1. Co<sub>2</sub>WSi<sub>3</sub> (No. 115): MACE-MPA-0 (machine-learned potential) V/N 13.8 Å3/atom
2. Mn5FePt2Ni8 (P-1), -3% biaxial strain in the (001) plane, other dimensions held: PBEsol (remark: doubtful) ⟨d<sub>NN</sub>⟩ 2.445 angstrom, minimum distance from Ni to its nearest neighbors 2.432 angstrom, distance from nickel to the furthest atom in its first coordination sphere 2.674 angstrom
3. Ba<sub>2</sub>GeS<sub>3</sub> (No. 15), on the lattice of Sr2GeS3: rSCAN photon energy at which the absorption coefficient reaches 10 μm⁻¹ 2.628 eV, reflectance at 589 nm 24.94 %, optical constant n at 589 nm 2.995, optical constant k at λ = 589 nm 0.001, optical constant n at 193 nm 1.684, optical constant k at λ = 193 nm 1.342
4. Rh3AgCu2Al2 (Pmmm), +0.8% uniaxial strain along [010]: SevenNet-0 (machine-learned potential) V/N 13.8 Å3/atom
5. Co<sub>3</sub>AuIn<sub>5</sub>Sn<sub>3</sub> (No. 8): r2SCAN calculated density 8.861 g/cc, ⟨d<sub>NN</sub>⟩ 2.673 angstrom, cell length a 8.831 angstrom, cell parameter along the b axis 8.870 angstrom, c-axis lattice parameter 7.616 angstrom, β (conventional cell) 125.0 degrees
6. Zr<sub>4</sub>V<sub>2</sub>Ge<sub>5</sub> (No. 72): r2SCAN V/N 17.3 Å3/atom
7. Cu4LiAl (C2/m), +2% uniaxial strain along [001], other dimensions held: HSE06 computed band-gap energy 0.00 eV
8. Rb<sub>2</sub>Al<sub>2</sub>PbSn (No. 99), +2.25% shear strain between [110] and [001]: PBEsol (remark: doubtful) density of states within about 0.2 eV of the Fermi energy 0.177 states/eV per atom
9. Ru<sub>3</sub>Pt<sub>2</sub>Ag (No. 8): MS0 density of states within about 0.2 eV of the Fermi energy 1.058 states/eV per atom
10. Co<sub>3</sub>Pt<sub>2</sub>PdNi<sub>2</sub> (No. 47), +2.4% uniaxial strain along [001], other dimensions held: PBEsol reflectance at 589 nm 71.60 %, optical constant n at 589 nm 2.490, optical constant k at λ = 589 nm 4.785, optical constant n at 193 nm 1.212, optical constant k at λ = 193 nm 1.655
11. Hf<sub>3</sub>ZrIn<sub>2</sub>C<sub>2</sub> (No. 187): BEEF-vdW density of states within about 0.4 eV of the Fermi energy 0.308 states/eV per atom
12. Al<sub>5</sub>Ga<sub>3</sub>N<sub>8</sub> (No. 21): PBEsol median photon energy of the optical transitions 8.305 eV